Computed values

crystal & case & functional & remark & result \\
\hline
C54 TiSi2(001) / one sheet of graphene / C54 TiSi2(001) junction & listed from the bottom up, matched at 1:4:1 surface cells, strained by up to 1.8%, each crystal's close-packed rows turned from the last one's by 29° then 29°, with a the shortest axis and c the longest, taking the sheet's zigzag rows & r2SCAN+rVV10 & an idealized interface & interlayer spacing (between the lower TiSi2 and the graphene) 3.04 Å; shortest Si-C distance (between the lower TiSi2 and the graphene) 3.19 Å; shortest Ti-C distance (between the lower TiSi2 and the graphene) 3.00 Å \\
fcc Cu(111)/TaN(111)/fcc Cu(111) junction with 11 atomic layers of Ta-terminated rock-salt TaN & listed from the bottom up, matched at 13:9:13 surface cells, strained by up to 1.5%, each crystal's close-packed rows turned from the last one's by 14° then 14°, the two leads aligned & r2SCAN & an idealized interface; a lower structure may exist & interplanar separation across the TaN/upper Cu interface 2.21 Å; shortest N–Cu interatomic distance at the upper Cu/TaN interface 3.47 Å; shortest Ta–Cu interatomic distance at the upper Cu/TaN interface 2.47 Å \\
hcp Ru(0001) interlayer of 4 atomic planes between fcc Ir(111) leads & listed from the bottom up, strained by up to 0.4%, close-packed rows parallel, the two leads aligned & r2SCAN & an idealized interface & interface distance d$_{int}$ between Ru and the bottom Ir 2.17 Å; Ir–Ru distance of closest approach between the Ru interlayer and the Ir beneath it 2.68 Å \\
hcp Ru(0001) / 3 atomic planes of Ta-terminated rock-salt TaN(111) / fcc Rh(111) junction & listed from the bottom up, matched at 4:3:4 surface cells, strained by up to 0.3%, each crystal's close-packed rows turned from the last one's by 30° then 30° & r2SCAN & an idealized interface & interfacial interlayer distance at the lower Ru/TaN interface 2.20 Å; shortest Ru-N contact at the bottom TaN-on-Ru interface 3.61 Å; shortest Ru-Ta contact at the bottom TaN-on-Ru interface 2.46 Å \\
fcc silver(111) / fcc iridium(111) & listed from the bottom up, matched at 12:13 surface cells, strained by up to 1.3%, each crystal's close-packed rows turned from the last one's by 16° & r2SCAN & an idealized interface & vertical distance between the facing atomic planes of Ag below and Ir above 2.41 Å; shortest Ag–Ir bond length at the Ag(bottom)/Ir(top) interface 2.84 Å \\
the N-terminated rock-salt TaN(111) / Al-terminated θ-CuAl2(110) junction & listed from the bottom up, matched at 7:3 surface cells, strained by up to 1.6%, each crystal's close-packed rows turned from the last one's by 17° & r2SCAN & an idealized interface & interlayer spacing (between the lower TaN and the upper CuAl2) 1.69 Å; minimum interatomic distance d$_{min}$(N–Al) from the lower TaN slab to the upper CuAl$_{2}$ slab 1.88 Å; minimum interatomic distance d$_{min}$(N–Cu) from the lower TaN slab to the upper CuAl$_{2}$ slab 2.09 Å; minimum interatomic distance d$_{min}$(Ta–Al) from the lower TaN slab to the upper CuAl$_{2}$ slab 2.91 Å; minimum interatomic distance d$_{min}$(Ta–Cu) from the lower TaN slab to the upper CuAl$_{2}$ slab 3.35 Å \\
hcp Ru(0001) / N-terminated NaCl-structure TiN(111) / hcp Ru(0001) heterostructure, the TiN being 3 atomic planes thick & listed from the bottom up, matched at 9:7:9 surface cells, strained by up to 1.6%, each crystal's close-packed rows turned from the last one's by 19° then 19° & r2SCAN & an idealized interface & interplanar separation across the TiN/upper Ru interface 1.64 Å; shortest N–Ru interatomic distance at the upper Ru/TiN interface 1.97 Å; shortest Ti–Ru interatomic distance at the upper Ru/TiN interface 2.78 Å \\
bcc Mo(001) / 4 atomic planes of rock-salt TiN(001) / bcc Mo(001) junction & listed from the bottom up, strained by up to 2.6%, close-packed rows parallel & r2SCAN & an idealized interface & interplanar separation across the TiN/upper Mo interface 2.00 Å; shortest N–Mo interatomic distance at the upper Mo/TiN interface 2.05 Å; shortest Ti–Mo interatomic distance at the upper Mo/TiN interface 2.92 Å \\
the C54 TiSi2(001) / 4 atomic planes of rock-salt TiN(001) / C54 TiSi2(001) junction & listed from the bottom up, matched at 5:12:5 surface cells, strained by up to 3.9%, each crystal's close-packed rows turned from the last one's by 15° then 15°, with a the shortest axis and c the longest & r2SCAN & an idealized interface & interlayer spacing at the bottom TiSi$_{2}$/TiN interface 2.48 Å; shortest Si–N interatomic distance at the lower TiSi$_{2}$/TiN interface 2.88 Å; shortest Si–Ti interatomic distance at the lower TiSi$_{2}$/TiN interface 2.60 Å; shortest Ti–N interatomic distance at the lower TiSi$_{2}$/TiN interface 2.11 Å; shortest Ti-Ti distance (between the lower TiSi2 and the TiN) 2.73 Å \\
the MnP-type NiSi(010) / 4 atomic planes of bcc Ta(110) / bcc W(110) junction & listed from the bottom up, matched at 3:11:12 surface cells, strained by up to 0.9%, each crystal's close-packed rows turned from the last one's by 7° then 29° & r2SCAN & an idealized interface; a lower structure may exist & interlayer separation d (Ta/upper W) 2.42 Å; shortest Ta–W bond length at the upper Ta/W interface 2.62 Å \\
fcc Rh(111)/bcc Ta(110)/fcc Rh(111) trilayer with a spacer 7 atomic planes thick & listed from the bottom up, matched at 11:9:11 surface cells, strained by up to 0.4%, each crystal's close-packed rows turned from the last one's by 5° then 5°, the two leads aligned & r2SCAN & an idealized interface & interface distance d$_{int}$ between Ta and the bottom Rh 2.21 Å; Rh–Ta distance of closest approach between the Ta interlayer and the Rh beneath it 2.58 Å \\
the Ti-terminated rock-salt TiN(111) / fcc Cu(111) junction & listed from the bottom up, matched at 9:13 surface cells, strained by up to 0.8%, each crystal's close-packed rows turned from the last one's by 14° & r2SCAN & an idealized interface & interlayer spacing (between the lower TiN and the upper Cu) 2.24 Å; N–Cu distance of closest approach between TiN and the Cu on top of it 3.33 Å; Ti–Cu distance of closest approach between TiN and the Cu on top of it 2.45 Å \\